PET-OMAD-S (machine-learned potential) predicts that MoSiC2 in R3m has a shear modulus (Hill average) of 84.68 GPa, a Young's modulus (Hill average) of 224.6 GPa, an elastic constant C11 of 333.1 GPa, an elastic constant C12 of 132.3 GPa, an elastic constant C13 of 148.8 GPa and an elastic constant C33 of 431.1 GPa.
MACE-MPA-0 (machine-learned potential) gives MoPb2 in P6_422 a shear modulus (Hill average) of 30.95 GPa, a Young's modulus (Hill average) of 81.11 GPa, an elastic constant C11 of 92.66 GPa, an elastic constant C12 of 36.75 GPa, an elastic constant C13 of 69.55 GPa and an elastic constant C33 of 167.0 GPa.
PET-OMat-S (machine-learned potential) gives Fe4Te3S5 in R3 a shear modulus (Hill average) of 87.70 GPa, a Young's modulus (Hill average) of 214.1 GPa, a highest zone-centre vibration of the computed cell of 369.8 cm⁻¹, an energy of mixing from FeTe2 and FeS2 in the Pa-3 structure of 99.83 meV/atom, a Poisson's ratio (Hill average) of 0.221 and a longitudinal speed of sound in a polycrystal of 6.042 km/s.
SevenNet-0 (machine-learned potential) gives Sn3Si4Ge in R3 a shear modulus (Hill average) of 14.84 GPa, a Young's modulus (Hill average) of 40.75 GPa, an elastic constant C11 of 69.22 GPa, an elastic constant C12 of 40.86 GPa, an elastic constant C13 of 45.73 GPa and an elastic constant C33 of 80.50 GPa.
PET-OMat-S (machine-learned potential) predicts that fcc Au has a shear modulus (Hill average) of 2.76 GPa, a Young's modulus (Hill average) of 8.22 GPa, an elastic constant C11 of 132.7 GPa, an elastic constant C12 of 130.8 GPa and an elastic constant C44 of 5.35 GPa. In the lab, it shows a shear modulus of 27 GPa (fcc), a Young's modulus of 80 GPa, a C11 of 186 GPa (single crystal, 298 K, adiabatic), a C12 of 163.1 GPa (single crystal, 300 K, adiabatic) and a C44 of 42 GPa (fcc).
PET-OMat-S (machine-learned potential) gives NbMoN2 in P-6m2 a shear modulus (Hill average) of 154.2 GPa, a Young's modulus (Hill average) of 398.4 GPa, an elastic constant C11 of 500.7 GPa, an elastic constant C12 of 226.2 GPa, an elastic constant C13 of 219.7 GPa and an elastic constant C33 of 531.6 GPa.
PBEsol predicts that AlB3P4 in P-43m has a shear modulus (Hill average) of 102.3 GPa, a Young's modulus (Hill average) of 245.3 GPa, an energy of mixing from BP and AlP in the F-43m structure of 258.2 meV/atom, a Poisson's ratio (Hill average) of 0.199, a Vickers hardness (empirical estimate) of 15.45 GPa and a longitudinal speed of sound in a polycrystal of 9.892 km/s.
PBEsol gives ZnSnO3 in C2/m a shear modulus (Hill average) of 30.42 GPa, a Young's modulus (Hill average) of 77.95 GPa, a Poisson's ratio (Hill average) of 0.281, a longitudinal speed of sound in a polycrystal of 4.184 km/s and a transverse speed of sound in a polycrystal of 2.308 km/s.
SevenNet-l3i5 (machine-learned potential) gives RuNiGeSi in P2_1 a shear modulus (Hill average) of 53.57 GPa, a Young's modulus (Hill average) of 145.8 GPa and a Poisson's ratio (Hill average) of 0.361.
MACE-MPA-0 (machine-learned potential) predicts that Ga3NPAs in Cm has a shear modulus (Hill average) of 36.56 GPa, a Young's modulus (Hill average) of 93.25 GPa, a Poisson's ratio (Hill average) of 0.275, a Vickers hardness (empirical estimate) of 5.521 GPa, a longitudinal speed of sound in a polycrystal of 4.874 km/s and a transverse speed of sound in a polycrystal of 2.714 km/s.
PET-OMat-S (machine-learned potential) gives FeCoP in P-62m a shear modulus (Hill average) of 103.9 GPa, a Young's modulus (Hill average) of 268.4 GPa, an elastic constant C11 of 355.7 GPa, an elastic constant C12 of 169.4 GPa, an elastic constant C13 of 128.9 GPa and an elastic constant C33 of 361.9 GPa.
PET-OMAD-S (machine-learned potential) gives SiGe5N8 in R-3m a shear modulus (Hill average) of 184.7 GPa, a Young's modulus (Hill average) of 441.0 GPa, a highest zone-centre vibration of the computed cell of 848.0 cm⁻¹, an energy of mixing from Si3N4 and Ge3N4 in the Fd-3m structure of -0.557 meV/atom, a Poisson's ratio (Hill average) of 0.194 and a Vickers hardness (empirical estimate) of 27.89 GPa.